Calculated properties

LiCaMg2(110) slab (#123), film 7.7 angstroms in thickness by PET-MAD-S 1.6 (machine-learned potential) -> E_surf 0.58 J m⁻²
CoCu3Sn4 (P-3m1), (10-10) surface, 3.5 Å film by GGA-PBEsol -> E_surf 1.00 J m⁻²
GeSiO4 (P21/c), (001) surface, 7.0 Å film by SevenNet-0+D3(BJ) (machine-learned potential) -> E_surf 1.82 J m⁻²
SrBi3(111) slab (#221), film 14.4 angstroms in thickness by SevenNet-0 (machine-learned potential) -> E_surf 0.21 J m⁻²
pyrite-type platinum dibismuthide(001) slab, film 13.4 angstroms in thickness by optB86b-vdW (remark: doubtful: it includes the strain energy of another functional's geometry) -> E_surf 0.78 J m⁻²
CaBaS2(11-20) slab (#166), film 6.3 angstroms in thickness by GGA-PBEsol -> E_surf 0.83 J m⁻²
α-quartz SiO2 (P3221), (0001) surface, 11.0 Å film by SevenNet-0 (machine-learned potential) -> E_surf 2.20 J m⁻²; vs measured: SiO2 (quartz, P3121): mean surface energy 0.78 J/m² (powder)
Ru2GeSi (P21), (001) surface, 9.7 Å film by GGA-PBE -> E_surf 2.11 J m⁻²